First-principles data

At the DFT-r2SCAN level, Pd2Ag2Bi [No. 12] shows a 4d orbital population per Pd atom (occupied states) of 9.5, a centroid of the occupied Pd 4d PDOS (E_F = 0) of -2.58 eV, a 4d orbital population per Ag atom (occupied states) of 9.8, a centroid of the occupied Ag 4d PDOS (E_F = 0) of -4.81 eV, a 6s orbital population per Bi atom (occupied states) of 1.8 and a centroid of the occupied Bi 6s PDOS (E_F = 0) of -11.29 eV.
At the DFT-r2SCAN level, TmFe2Si2 [I4/mmm] shows a 5d orbital population per Tm atom (occupied states) of 2.4, a centroid of the occupied Tm 5d PDOS (E_F = 0) of -3.06 eV, a 3d orbital population per Fe atom (occupied states) of 6.8, a centroid of the occupied Fe 3d PDOS (E_F = 0) of -2.82 eV, a 3p orbital population per Si atom (occupied states) of 3.2 and a centroid of the occupied Si 3p PDOS (E_F = 0) of -3.63 eV.
At the DFT-r2SCAN level, Li2LaPuO2Se2 [No. 99] shows a 5f orbital population per Pu atom (occupied states) of 5.2, a centre of gravity of the occupied Pu 5f states with respect to the top of the valence band of -0.70 eV, a 2p orbital population per O atom (occupied states) of 4.7, a centre of gravity of the occupied O 2p states with respect to the top of the valence band of -4.33 eV, a 4p orbital population per Se atom (occupied states) of 5.0 and a centre of gravity of the occupied Se 4p states with respect to the top of the valence band of -2.96 eV.
According to DFT-r2SCAN, Mn2Ni2IrPtAl2 [No. 115] has a 5d orbital population per Pt atom (occupied states) of 9.1, a centroid of the occupied Pt 5d PDOS (E_F = 0) of -4.48 eV, a 3p orbital population per Al atom (occupied states) of 2.6 and a centroid of the occupied Al 3p PDOS (E_F = 0) of -4.34 eV.
At the r2SCAN+rVV10 level, C32H28Br2N8O2 [P-1] shows a 2p orbital population per N atom (occupied states) of 3.3, a centre of gravity of the occupied N 2p states with respect to the top of the valence band of -4.12 eV, a 4p orbital population per Br atom (occupied states) of 5.0 and a centre of gravity of the occupied Br 4p states with respect to the top of the valence band of -2.42 eV.
At the DFT-r2SCAN level, Ag5VS4Br2 [No. 38] shows a 4d orbital population per Ag atom (occupied states) of 9.8, a centre of gravity of the occupied Ag 4d states with respect to the top of the valence band of -3.04 eV, a 3d orbital population per V atom (occupied states) of 3.7, a centre of gravity of the occupied V 3d states with respect to the top of the valence band of -2.58 eV, a 3p orbital population per S atom (occupied states) of 4.7 and a centre of gravity of the occupied S 3p states with respect to the top of the valence band of -3.02 eV.
According to DFT-r2SCAN, Ba2Zn4SnSi3 [P-4m2] has a 5p orbital population per Ba atom (occupied states) of 6.0, a centroid of the occupied Ba 5p PDOS (E_F = 0) of -13.59 eV, a 3d orbital population per Zn atom (occupied states) of 10, a centroid of the occupied Zn 3d PDOS (E_F = 0) of -7.65 eV, a 5s orbital population per Sn atom (occupied states) of 1.7 and a centroid of the occupied Sn 5s PDOS (E_F = 0) of -7.44 eV.
At the DFT-r2SCAN level, In4Ga3Sn2 [No. 15] shows a 4p orbital population per Ga atom (occupied states) of 1.9, a centroid of the occupied Ga 4p PDOS (E_F = 0) of -3.95 eV, a 5s orbital population per Sn atom (occupied states) of 1.4, a centroid of the occupied Sn 5s PDOS (E_F = 0) of -6.80 eV, a 5p orbital population per Sn atom (occupied states) of 2.4 and a centroid of the occupied Sn 5p PDOS (E_F = 0) of -3.17 eV.
At the DFT-r2SCAN level, ZrTaMnFe [F-43m] shows a 3d orbital population per Fe atom (occupied states) of 6.9 and a centroid of the occupied Fe 3d PDOS (E_F = 0) of -1.92 eV.
According to DFT-r2SCAN, Sc4Hf3Zr [No. 12] has a 3d orbital population per Sc atom (occupied states) of 1.8, a centroid of the occupied Sc 3d PDOS (E_F = 0) of -1.00 eV, a 5d orbital population per Hf atom (occupied states) of 3.1, a centroid of the occupied Hf 5d PDOS (E_F = 0) of -1.22 eV, a 4d orbital population per Zr atom (occupied states) of 3.2 and a centroid of the occupied Zr 4d PDOS (E_F = 0) of -1.18 eV.
According to r2SCAN+U, KBaUBr6 [No. 163] has a 3p orbital population per K atom (occupied states) of 6.0, a centre of gravity of the occupied K 3p states with respect to the top of the valence band of -14.18 eV, a 5p orbital population per Ba atom (occupied states) of 6.0, a centre of gravity of the occupied Ba 5p states with respect to the top of the valence band of -13.40 eV, a 6d orbital population per U atom (occupied states) of 1.7 and a 5f orbital population per U atom (occupied states) of 3.2.
According to r2SCAN+rVV10, Ba4GaBr3 [P2/c] has a 5p orbital population per Ba atom (occupied states) of 5.9, a centroid of the occupied Ba 5p PDOS (E_F = 0) of -14.65 eV, a 4s orbital population per Ga atom (occupied states) of 1.7, a centroid of the occupied Ga 4s PDOS (E_F = 0) of -5.10 eV, a 4p orbital population per Ga atom (occupied states) of 3.7 and a centroid of the occupied Ga 4p PDOS (E_F = 0) of -0.50 eV.
According to DFT-r2SCAN, CsHgIrF6 [No. 149] has a 2p orbital population per F atom (occupied states) of 5.6 and a centre of gravity of the occupied F 2p states with respect to the top of the valence band of -5.00 eV.
According to DFT-r2SCAN, Pd8BiP2 [C2/m] has a 4d orbital population per Pd atom (occupied states) of 9.2, a centroid of the occupied Pd 4d PDOS (E_F = 0) of -3.17 eV, a 6s orbital population per Bi atom (occupied states) of 1.7, a centroid of the occupied Bi 6s PDOS (E_F = 0) of -11.49 eV, a 6p orbital population per Bi atom (occupied states) of 3.2 and a centroid of the occupied Bi 6p PDOS (E_F = 0) of -4.05 eV.
According to DFT-r2SCAN, LaCu3Al2 [No. 63] has a 3p orbital population per Al atom (occupied states) of 2.6 and a centroid of the occupied Al 3p PDOS (E_F = 0) of -3.10 eV.
At the r2SCAN+rVV10 level, Cs6Au2OCl2 [No. 12] shows a 5p orbital population per Cs atom (occupied states) of 6.0, a centre of gravity of the occupied Cs 5p states with respect to the top of the valence band of -8.63 eV, a 5d orbital population per Au atom (occupied states) of 10, a centre of gravity of the occupied Au 5d states with respect to the top of the valence band of -2.42 eV, a 2p orbital population per O atom (occupied states) of 5.4 and a centre of gravity of the occupied O 2p states with respect to the top of the valence band of -0.08 eV.